Simulation summary

[r2SCAN meta-GGA] bismuth(III) oxide (space group I-43d, No. 220): electronic permittivity by r2SCAN = 4.06
[r2SCAN meta-GGA] Cs4Te3S3 (space group P1, No. 1): electronic permittivity by r2SCAN = 5.24
[r2SCAN meta-GGA] 3C-silicon carbide: electronic permittivity by r2SCAN = 6.51 [lab value: electronic permittivity 6.52 (3C, 300 K)]
[r2SCAN meta-GGA] TaAl2LiN4 (space group Pmn2_1, No. 31): electronic permittivity by r2SCAN = 4.89
[r2SCAN meta-GGA] Ca2MgC3O9 (space group P-3c1, No. 165): electronic permittivity by r2SCAN = 2.65
[r2SCAN meta-GGA] Zn2SnGeP4 (space group I-4): electronic permittivity by r2SCAN = 10.56
[r2SCAN meta-GGA] AlSi2P (space group R3m, No. 160): electronic permittivity by r2SCAN = 9.84
[r2SCAN meta-GGA] TiHfZn2N4 (space group Pc, No. 7): electronic permittivity by r2SCAN = 7.42
[r2SCAN meta-GGA] orthorhombic barium metasilicate: electronic permittivity by r2SCAN = 2.84
[r2SCAN meta-GGA] cesium iodate (space group R3m, No. 160): electronic permittivity by r2SCAN = 3.19
[r2SCAN meta-GGA] Mg4Te3S (space group Pmm2, No. 25): electronic permittivity by r2SCAN = 4.78
[r2SCAN meta-GGA] WBa2O5 (space group P4mm, No. 99): electronic permittivity by r2SCAN = 3.62